First-principles data

Compound	Space group	Case	Method	Remark	Result
IGZO	#10	O vacancy neighboring Li on the Zn site, Ga and Zn ordered in rows, charge 0, spin 1/2, on the O site with 3 In and 1 Zn at a mean 2.12 Å, about Cs symmetry, nucleus: Zn with 4 O at 1.97 to 2.03 Å, 4.85 Å from the atom with the most spin	HSE06	this charge is never the stable one	eQV_zz/h (⁶⁷Zn) 6.25 MHz; η<sub>Q</sub> 0.31; Voronoi spin population of the atom 0.005 electrons; l = 0 projected spin population in the atom's PAW sphere 0.002 electrons; spin-up minus spin-down p occupation in the atom's PAW sphere 0.001 electrons; d-orbital spin population in the atom's PAW sphere 0.001 electrons
wurtzite ZnO	P63mc	interstitial N, charge +2, spin 1/2, about Cs symmetry, nucleus: Zn with 4 O at 1.93 to 2.15 Å, 2.88 Å from the atom with the most spin, mean of 2 alike	PBEsol on HSE06 geometries	this charge is never the stable one	eQV_zz/h (⁶⁷Zn) 33.8 MHz; Voronoi spin population of the atom 0.012 electrons
diamond cubic silicon	-	Cu interstitial defect neighboring a substitutional Zn atom, charge +1, spin 1, about C3v symmetry, nucleus: Zn with 4 Si at 2.27 to 2.56 Å and 1 Cu at 2.34 Å, part of the defect, 2.55 Å from the atom with the most spin	HSE06	the ground state is unsure; probably depends on the cell's size	eQV_zz/h (⁶⁷Zn) -44.9 MHz; η<sub>Q</sub> 0.00; Voronoi spin population of the atom 0.189 electrons; l = 0 projected spin population in the atom's PAW sphere -0.002 electrons; spin-up minus spin-down p occupation in the atom's PAW sphere 0.079 electrons; d-orbital spin population in the atom's PAW sphere 0.012 electrons